First-principles data

Pb6S5Te [No. 12]
functional: PBEsol
bulk modulus: 55 GPa

GeSi3Sn2 [No. 156]
functional: HSE06
volume: 25.2 Å³/atom

K2S4SiZn [No. 82]
functional: mBEEF
computed band gap: 4.13 eV

GeIrSr2 [No. 38]
functional: WC
remark: doubtful: it includes the strain energy of another functional's geometry
energy of formation: -0.47 eV/atom

Al3As4BGa2N2 [No. 8]
functional: HSE06
energy of formation: -0.24 eV/atom

tantalum tetraboride [No. 194]
functional: sX-LDA
density of states within about 0.2 eV of the Fermi level: 0.209 states/eV per atom

As3Ga5In2N4 [No. 8]
functional: HSE06
volume: 16.7 Å³/atom

InAl3P2As2 [R3m]
functional: r²SCAN-L
volume: 22.9 Å³/atom

As2In3P [No. 36]
functional: r²SCAN+SOC
volume: 27.5 Å³/atom

AlAsInSb [No. 25], uniaxial strain ε = -1.2% along [010]
functional: PBEsol
lowest optical phonon at the zone centre (negative if imaginary): 31.62 cm⁻¹

CHf2Zr2 [No. 123]
functional: r2SCAN
density: 9.481 g/cm³
mean distance to the nearest neighbour: 2.471 Å
lattice constant a: 4.534 Å
lattice constant c: 4.698 Å
mean distance from the C site to its 6 nearest neighbours: 2.294 Å

Ag4P2Sr [No. 166]
functional: PET-OMat-S (machine-learned potential)
energy of formation: -0.28 eV/atom